Computed values

When Si on P's site in zinc-blende InP (F-43m) (charge 0, spin 1/2, about Cs symmetry, nucleus: In with 3 P at 2.55 to 2.59 Å and 1 Si at 2.56 Å, 2.56 Å from the atom with the most spin, mean of 2 alike) is calculated with DFT-HSE06 (remark: sensitive to the k-mesh; the isotropic part lacks core polarization), the principal ¹¹⁵In hyperfine value (smallest in size) is -35.5 MHz, the principal ¹¹⁵In hyperfine value (middle in size) is -65.2 MHz and the principal ¹¹⁵In hyperfine value (largest in size) is -68.7 MHz.
When In on Ga's site next to Mn on Ga's site in wurtzite GaN (P63mc) (charge +2, spin 1, about C1 symmetry, nucleus: In with 4 N at 2.08 to 2.18 Å, part of the defect, 3.25 Å from the atom with the most spin) is calculated with DFT-HSE06 (remark: the isotropic part lacks core polarization), the principal ¹¹⁵In hyperfine value (smallest in size) is 42.4 MHz, the principal ¹¹⁵In hyperfine value (middle in size) is 42.7 MHz and the principal ¹¹⁵In hyperfine value (largest in size) is 51.9 MHz.